Computed values

* bare Ta(110) slab, surface Ta atom (bonded to 10 Ta, and to N of the adsorbate; 0.3 Å above the adsorbate-free surface's top heavy atom; one of 4 alike) beside the adsorbed product of the step Ti(NMe2)4 → Ti(NMe2)3* + NMe2*, coverage 0.81 per nm²: r2SCAN on r2SCAN+rVV10 geometries (remark: the product may have lower forms) initial-state Bader charge of Ta (no core hole) 0.29 e, final-state partial charge on Ta from Bader analysis, including the charge of the core hole -0.45 e, peak-to-peak variation of the initial-state tantalum 4f7/2 shift among like atoms 0.19 eV
* MoSi2 [I4/mmm, #139], (001) cleavage through a layer of substitutional Ta on Mo sites, C11b structure, 2.44 Ta per nm² or 1 per 4 primitive cells of the plane, neutral cell, cut between atomic planes 1.33 Å apart, with Si outermost on both sides, with Ta on the relaxed surface after cleaving: r²SCAN Ta Bader charge 0.93 e, nearest Ta–Si separation 2.572 Å, vertical position of Ta with respect to the outermost host atom (positive outward) -1.00 Å
* MoC [P-6m2, #187], additional atom of tantalum, having taken the site of one Mo, which it pushed off: r²SCAN Ta Bader charge 1.81 e, local magnetic moment on Ta 0 μ_B, relaxation volume 20.9 Å^3, nearest Ta–C separation 2.20 Å, nearest Ta–Mo separation 2.82 Å
* ZrB2 [P6/mmm, #191], vacancy-mediated migration of Ta, on Zr's site, paired with a vacancy of Zr: r²SCAN QTAIM (Bader) net atomic charge of Ta at the saddle point 1.36 e, local magnetic moment on Ta in the transition state 0 μ_B, V_rel (saddle point) 0.1 Å^3, d_min(Ta-B) at the TS 2.19 Å, d_min(Ta-Zr) at the TS 2.76 Å
* TiB2 [P6/mmm, #191], Ta_Ti: r²SCAN Ta Bader charge 1.55 e, local magnetic moment on Ta 0 μ_B, relaxation volume 1.7 Å^3, nearest Ta–B separation 2.40 Å, nearest Ta–Ti separation 3.03 Å
* Al2Au [Fm-3m, #225], Ta_Al: r²SCAN Ta Bader charge 1.39 e, local magnetic moment on Ta 0 μ_B, relaxation volume 4.7 Å^3, nearest Ta–Au separation 2.63 Å, nearest Ta–Al separation 3.02 Å
* IrO2 [P4_2/mnm, #136], vacancy-mediated migration of Ta, on Ir's site, paired with a vacancy of Ir: r²SCAN QTAIM (Bader) net atomic charge of Ta at the saddle point 2.98 e, local magnetic moment on Ta in the transition state 0.02 μ_B, V_rel (saddle point) 7.5 Å^3, d_min(Ta-O) at the TS 1.83 Å
* Ta atom occupying an Ru site in amorphous Ru70Ta30, mean over sites: r²SCAN (remark: a learned potential made the glass) net Bader charge of Ta 1.06 e, QTAIM atomic volume of Ta 13.5 Å^3, magnetic moment of Ta 0 μ_B, first-neighbour distance of the Ta atom 2.52 Å